Simulation summary

Within r2SCAN meta-GGA, chromium gallium carbide (space group P6_3/mmc) (absolute temperature 300 K) (remark: metallic, and in good metals electrons carry most of the heat; the lattice part leaves out scattering by electrons, so may be too high) is found to have a lattice thermal conductivity (a) of 16 W/(m K), a lattice thermal conductivity (b) of 16 W/(m K) and a lattice thermal conductivity (c) of 9.8 W/(m K).

Sr3AlHO4 (space group I4/mcm) (absolute temperature 300 K) was studied in r2SCAN meta-GGA, where its lattice thermal conductivity equals 2.1 W/(m K), its isotopically pure lattice thermal conductivity equals 2.1 W/(m K), its lattice thermal conductivity in 100 nm grains equals 1.8 W/(m K), its lattice thermal diffusivity equals 0.93 mm²/s, its isochoric heat capacity equals 2.22 MJ/(m³ K) and its heat capacity weighted anharmonic linewidth percent of frequency equals 4.0.